First-principles data

Compound, Space group, System, Functional, Result
intermetallic HfZrTi2Mn8, P3m1, "double counting: fixed, bands: r2scan, kelvin: 600", "r2SCAN+DMFT at 600 K with a fixed double counting, paramagnetic", "paramagnetic DMFT band gap 0.0 eV; max. long-lived local moment m_z (DMFT, PM phase) 1.02 Bohr magnetons; largest DMFT instantaneous on-site magnetic moment (z component) 2.34 Bohr magnetons"
Tb2Fe2C3 (terbium iron carbide), P-4m2, -, "a learned potential, on a structure that the potential relaxed and DFT didn't", "MLIP-relaxed volume (no DFT relaxation) 13.89 Å³ per atom; MLIP formation energy (MLIP-relaxed structure, no DFT relaxation) -0.166 eV atom⁻¹; ML-potential decomposition energy (negative if stable, structure relaxed by the potential and not by DFT) 135 meV per atom"
Fe2Ti6O15 (iron titanium oxide), Pmm2, -, r2SCAN+U, mean atomic volume 11.1 Å³ per atom
CsVF3 (cesium vanadium fluoride), P63/mmc, -, r2SCAN+U, calculated E_g^dir 3.70 eV; calculated band gap with SOC 3.66 eV
Ni5SiB2, I4/mcm, -, the RPA on the bulk modulus (on r2SCAN's orbitals), bulk modulus K calculated within the RPA 207 GPa
CuAu2TiSe4 (copper gold titanium selenide), P-42m, -, r2SCAN+rVV10, heat of formation -0.46 eV atom⁻¹
Ni4AlSi3 (nickel aluminum silicide), P-6m2, "(10-13) surface plane, no spin", DFT-r2SCAN, E_surf 1.60 J/m^2
CaHg2O3 (calcium mercury oxide), C2, -, DFT-r2SCAN, mean atomic volume 17.0 Å³ per atom
Co2TiSi, Pnma, (101) surface, DFT-r2SCAN, E_surf 2.16 J/m^2
ScMg2Si2 (scandium magnesium silicide), P21/c, -, DFT-r2SCAN, heat of formation -0.36 eV atom⁻¹
Ti3MnFe4Co4AlSi3, Fm-3m, -, DFT-r2SCAN, rigidity modulus 132 GPa; modulus of elasticity in tension 330 GPa
YPdRuO5 (yttrium palladium ruthenium oxide), P21/m, -, DFT-r2SCAN, density ρ 6.10 g/cm3; formation energy with respect to competing phases 91 meV per atom; atomization energy per atom 5.38 eV atom⁻¹